a-InGaZnO4, In atom (with a share of the trapped electrons; neighbours O at 2.09, 2.20 and 2.22 Å; nearest metal Zn at 2.91 Å; 3.87 Å from the defect) at interstitial H (charge -1; as a hydroxyl; nearest metals Zn at 2.3 Å, Ga at 2.5 Å, Zn at 2.8 Å, Ga at 2.9 Å and Ga at 3.2 Å) by HSE06 on r²SCAN geometries (remark: such values missed their lab check, which had only other elements; a learned potential made the glass; it may ionize in a larger cell; metals trap two of the electrons, and in HSE06 such forms are almost never as stable as charge +1; includes a lasting rearrangement of the glass) → ¹¹⁵In nuclear quadrupole coupling constant (C_Q) 259 MHz, ηQ 0.28
α-quartz SiO2, copper–carbon defect pair (Cu_i–C_Si), ground-state configuration in each charge state by HSE06 (remark: not checked against measurements) → lowest principal value of the elastic dipole tensor for q = +1, EF = E_VBM (positive = expansive) -9.5 eV, intermediate principal value of the elastic dipole tensor (positive = expansive) for charge state +1, Fermi level at the VBM -6.7 eV, largest principal value of the elastic dipole tensor in charge state +1 with the Fermi level at the VBM (positive for lattice expansion) -1.7 eV
Si(001)-(2×1)-H surface with the in-plane lattice strained −1.5% from its unstrained value, reaction H* + H* → H2(g) (recombinative desorption; both atoms leave one Si atom) with both atoms from the first of two neighbouring top atoms that aren't dimerised (SiH-H and SiH-H), 2.29 nm² surface cell by transition-state theory on RPBE//r²SCAN+rVV10 (remark: r2SCAN+rVV10 missed its lab check on barriers; a higher saddle may lie on the way) → log10(k/s⁻¹) at 400 °C 1.3, log10(k/s⁻¹) at 600 °C 4.4, log10(k/s⁻¹) at 800 °C 6.4, log10(k/s⁻¹) at 1000 °C 7.8